Computed values

According to r2SCAN+rVV10, K3PbPu3S8 (R-3m) has a DOS(E_F) of 0.78 per eV per atom. According to r2SCAN + SOC, NiKIO6 (P312, no. 149) has a spin splitting ΔE_VB of 60 meV and a conduction-band spin splitting of 9 meV. According to r²SCAN, YS2 (P2_1/c, no. 14) has an elastic constant C46 of 2.0 GPa. According to r²SCAN, Cu2Mg3Y2 (C2/m, no. 12) has a ratio of absorption cross-section to particle volume for a small sphere suspended in water at wavelengths of 400 to 700 nm of 26 μm²/μm³ and a ratio of absorption cross-section to particle volume for a small sphere suspended in water at wavelengths of 700 to 1350 nm of 4.9 μm²/μm³. At the r²SCAN level, RhAsTe (P213) shows an elastic constant C11 of 275 GPa, an elastic constant C12 of 55.5 GPa and an elastic constant C44 of 70.6 GPa. At the r²SCAN level, MoCa2BaO6 (R-3, no. 148) shows an elastic constant C15 of -7.0 GPa. According to r²SCAN, ZnYCa (I4mm, no. 107) has a ratio of absorption cross-section to particle volume for a small sphere suspended in water at wavelengths of 400 to 700 nm of 32 μm²/μm³ and a ratio of absorption cross-section to particle volume for a small sphere suspended in water at wavelengths of 700 to 1350 nm of 5.7 μm²/μm³. According to r2SCAN+U+rVV10, NH4Ni(HCO2)Cl2 (C2/c, no. 15) has a net magnetization of 0.2 μB per atom.